First-principles data

4H-SiC, doped with 10^20.45 cm⁻³ Al, grown at 2200 °C with anion share 1
functional: HSE06 defect energies in mass action
log10 of the hole concentration in cm⁻³: 19.65
dopant supersaturation: 0.151 eV